First-principles data

1. barium orthovanadate (01-12)/indium antimonide (110) interface: r²SCAN+rVV10 work per unit area to separate the interface into two free surfaces 0.445 J/m2, closest atomic contact across the interface 2.17 angstrom, interfacial dipole -1.24 eV
2. Fm-3m Au(100) on I-42m Ag2ZnSnS4(001): r²SCAN+rVV10 (remark: this method failed a lab check: work of separation) work per unit area to separate the interface into two free surfaces 1.07 J/m2
3. I4/mmm In(101) on P-3m1 TiTe2(0001): r²SCAN+rVV10 work per unit area to separate the interface into two free surfaces 0.552 J/m2, closest atomic contact across the interface 3.21 angstrom, Φ(In) − Φ(TiTe2) -0.997 eV
4. pentatantalum trisilicide (101)/TiGa3(101) interface, coincidence cell 3: r²SCAN+rVV10 work per unit area to separate the interface into two free surfaces 4.18 J/m2, closest atomic contact across the interface 2.56 angstrom, Φ(Ta5Si3) − Φ(TiGa3) -0.570 eV
5. Fm-3m TbN(100) on I4/mmm La2O2Te(103): r²SCAN+rVV10 work per unit area to separate the interface into two free surfaces 0.961 J/m2, closest atomic contact across the interface 2.28 angstrom, interfacial dipole -0.203 eV
6. P63/mmc Cr2AlC(0001) on I4/m Nb5Te4(110): r²SCAN+rVV10 work per unit area to separate the interface into two free surfaces 2.63 J/m2, closest atomic contact across the interface 2.53 angstrom, Φ(Cr2AlC) − Φ(Nb5Te4) 0.863 eV
7. molybdenum disilicide (001)/ruthenium dioxide (110) interface: r²SCAN+rVV10 work per unit area to separate the interface into two free surfaces 3.60 J/m2, closest atomic contact across the interface 1.62 angstrom, Φ(MoSi2) − Φ(RuO2) -0.851 eV
8. Fm-3m Ag(100) on I4/mcm TlInTe2(100): r²SCAN+rVV10 (remark: this method failed a lab check: work of separation) work per unit area to separate the interface into two free surfaces 0.702 J/m2